With HSE06 on r2SCAN geometries, we obtain for an In atom (bonded to 5 O; to 6 O without the defect; 2.36 Å from the defect) at an O vacancy (charge +2; the missing O was bonded to 1 In, 1 Ga and 2 Zn; nearest metals Zn at 2.1 Å, Zn at 2.3 Å, In at 2.4 Å, Ga at 2.4 Å and Zn at 3.3 Å) in amorphous 2:1:3 indium-gallium-zinc oxide (remark: such values missed their lab check, which had only other elements; a learned potential made the glass) a quadrupole coupling C_Q of ¹¹⁵In of 238 MHz.

With DFT (r2SCAN), we obtain for an In atom (neighbours O at 2.06, 2.13, 2.16 and 2.19 Å; H at 1.87 Å; nearest metal Ga at 3.14 Å; 1.87 Å from the defect) at interstitial H (charge -1; as H on metal; nearest metals In at 1.9 Å, In at 2.0 Å, Ga at 2.7 Å, In at 3.2 Å and In at 3.2 Å) in indium gallium oxide (amorphous, 3 In per 1 Ga) (remark: such values missed their lab check, which had only other elements; a learned potential made the glass; usually not the lowest form at this charge; includes a lasting rearrangement of the glass; the sign means little, as η is near 1) a quadrupole coupling C_Q of ¹¹⁵In of 317 MHz and a field-gradient asymmetry η of 0.96.

Calculations on an In atom (bonded to 6 O; 3.96 Å from the defect) at an O vacancy (charge +2; the missing O was bonded to 4 In; nearest metals In at 2.4 Å, In at 2.5 Å, In at 2.5 Å, In at 2.7 Å and Zn at 3.5 Å) in indium zinc oxide (amorphous, 2 In per 1 Zn) with LAK on r2SCAN geometries (remark: such values missed their lab check, which had only other elements; a learned potential made the glass) yield a quadrupole coupling C_Q of ¹¹⁵In of 93 MHz.

Calculations on an In atom (bonded to 6 O; 2.67 Å from the defect) at interstitial H (charge +1; as a hydroxyl; nearest metals Zn at 2.4 Å, Ga at 2.6 Å, In at 2.7 Å, Ga at 2.9 Å and Ga at 3.3 Å) in amorphous In-Ga-Zn oxide (In:Ga:Zn = 1:4:1) with HSE06 on r2SCAN geometries (remark: such values missed their lab check, which had only other elements; a learned potential made the glass) yield a quadrupole coupling C_Q of ¹¹⁵In of -68 MHz.

Calculations on an In atom (bonded to 5 O; to 6 O without the defect; 2.55 Å from the defect) at an O vacancy holding two H (charge +2; as one H on metal and a hydroxyl; the missing O was bonded to 2 In and 1 Ga; nearest metals Ga at 1.8 Å, In at 2.1 Å, In at 2.5 Å, Ga at 2.9 Å and Zn at 3.1 Å) in amorphous 2:3:1 indium-gallium-zinc oxide with HSE06 on r2SCAN geometries (remark: such values missed their lab check, which had only other elements; a learned potential made the glass) yield a quadrupole coupling C_Q of ¹¹⁵In of 264 MHz.

With DFT (r2SCAN), we obtain for an In atom (bonded to 5 O and 1 H; to 6 O without the defect; 2.03 Å from the defect) at an O vacancy holding one H (charge +1; as H on metal; the missing O was bonded to 2 In and 2 Zn; nearest metals Zn at 1.8 Å, In at 2.2 Å, In at 2.2 Å, Zn at 2.9 Å and Zn at 3.5 Å) in amorphous In-Ga-Zn oxide (In:Ga:Zn = 5:1:3) (remark: such values missed their lab check, which had only other elements; a learned potential made the glass) a quadrupole coupling C_Q of ¹¹⁵In of 106 MHz and a field-gradient asymmetry η of 0.72.

With DFT (r2SCAN), we obtain for an In atom (neighbours O at 2.03, 2.03, 2.16, 2.21 and 2.30 Å; nearest metal In at 3.11 Å; 2.54 Å from the defect) at interstitial H (charge +1; as a hydroxyl; nearest metals In at 2.5 Å, In at 2.6 Å, In at 2.7 Å, In at 2.8 Å and Zn at 2.9 Å) in indium zinc oxide (amorphous, 5 In per 1 Zn) (remark: such values missed their lab check, which had only other elements; a learned potential made the glass) a quadrupole coupling C_Q of ¹¹⁵In of -326 MHz and a field-gradient asymmetry η of 0.49.

With LAK on r2SCAN geometries, we obtain for an In atom (neighbours O at 2.08, 2.13, 2.21, 2.30 and 2.30 Å; H at 2.09 Å; nearest metal Zn at 3.16 Å; 2.07 Å from the defect) at an O vacancy holding two H (charge 0; as two H on metals; the missing O was bonded to 4 In; nearest metals In at 2.1 Å, In at 2.2 Å, In at 2.5 Å, In at 2.5 Å and Ga at 3.6 Å) in amorphous 3:1:2 indium-gallium-zinc oxide (remark: such values missed their lab check, which had only other elements; a learned potential made the glass) a quadrupole coupling C_Q of ¹¹⁵In of 223 MHz and a field-gradient asymmetry η of 0.70.

With LAK on r2SCAN geometries, we obtain for an In atom (bonded to 5 O at 2.06 to 2.23 Å) in amorphous 5:1:6 indium-gallium-zinc oxide (defect-free, melt-quenched sample 7) (remark: such values missed their lab check, which had only other elements; a learned potential made the glass) a quadrupole coupling C_Q of ¹¹⁵In of -143 MHz.

With r2SCAN with semicore states, we obtain for an In atom (bonded to 5 O at 2.11 to 2.15 Å) in amorphous In-Ga-Zn oxide (In:Ga:Zn = 3:2:1) (defect-free, quenched sample 3) (remark: such values missed their lab check, which had only other elements; a learned potential made the glass) a quadrupole coupling C_Q of ¹¹⁵In of -182 MHz.

With LAK on r2SCAN geometries, we obtain for an In atom (bonded to 4 O and 1 H; to 5 O without the defect; 1.90 Å from the defect) at an O vacancy holding one H (charge +1; as H on metal; the missing O was bonded to 2 In and 2 Zn; nearest metals In at 1.9 Å, Zn at 2.0 Å, Zn at 2.2 Å, In at 3.0 Å and Ga at 3.0 Å) in amorphous In-Ga-Zn oxide (In:Ga:Zn = 1:1:4) (remark: such values missed their lab check, which had only other elements; a learned potential made the glass) a quadrupole coupling C_Q of ¹¹⁵In of 187 MHz.

With DFT (r2SCAN), we obtain for an In atom (bonded to 6 O; to 5 O without the defect; 3.77 Å from the defect) at an O vacancy with one H 4.2 Å away (charge -1; as H on metal; the missing O was bonded to 2 In, 1 Ga and 1 Zn; the metals nearest to the vacant site are In at 1.6 Å, In at 2.0 Å, Zn at 2.2 Å, Ga at 3.3 Å and Ga at 3.4 Å) in InGaZnO4 with an amorphous structure (remark: such values missed their lab check, which had only other elements; a learned potential made the glass; metals trap two of the electrons, and in HSE06 such forms are almost never as stable as charge +1) a quadrupole coupling C_Q of ¹¹⁵In of 274 MHz and a field-gradient asymmetry η of 0.29.

Calculations on an In atom (bonded to 6 O at 2.14 to 2.32 Å) in indium gallium oxide (amorphous, 1 In per 1 Ga) (defect-free, melt-quenched sample 8) with LAK on r2SCAN geometries (remark: such values missed their lab check, which had only other elements; a learned potential made the glass) yield a quadrupole coupling C_Q of ¹¹⁵In of 118 MHz.

Calculations on an In atom (bonded to 5 O; to 6 O without the defect; 2.45 Å from the defect) at an O vacancy holding two H (charge 0; as two H on metals; the missing O was bonded to 2 In and 2 Zn; nearest metals Zn at 1.9 Å, In at 2.2 Å, In at 2.5 Å, Zn at 2.7 Å and Zn at 3.6 Å) in indium zinc oxide (amorphous, 1 In per 5 Zn) with HSE06 on r2SCAN geometries (remark: such values missed their lab check, which had only other elements; a learned potential made the glass) yield a quadrupole coupling C_Q of ¹¹⁵In of -339 MHz.

With DFT (r2SCAN), we obtain for an In atom (with a share of the trapped electrons; neighbours O at 2.13, 2.23, 2.25 and 2.27 Å; nearest metal Zn at 2.78 Å; 1.54 Å from the defect) at an O vacancy with one H 2.2 Å away (charge -1; as H on metal; the missing O was bonded to 2 In and 2 Ga; the metals nearest to the vacant site are In at 1.5 Å, Zn at 1.7 Å, In at 2.3 Å, Ga at 2.8 Å and Ga at 3.7 Å) in amorphous 4:2:3 indium-gallium-zinc oxide (remark: such values missed their lab check, which had only other elements; a learned potential made the glass; metals trap two of the electrons, and in HSE06 such forms are almost never as stable as charge +1) a quadrupole coupling C_Q of ¹¹⁵In of 243 MHz and a field-gradient asymmetry η of 0.15.

With LAK on r2SCAN geometries, we obtain for an In atom (bonded to 6 O; 3.88 Å from the defect) at an O vacancy (charge 0; the missing O was bonded to 1 In and 2 Ga; nearest metals Ga at 1.5 Å, In at 2.1 Å, Ga at 2.1 Å, In at 3.0 Å and In at 3.5 Å) in amorphous In-Ga oxide (In:Ga = 2:1) (remark: such values missed their lab check, which had only other elements; a learned potential made the glass) a quadrupole coupling C_Q of ¹¹⁵In of -84 MHz.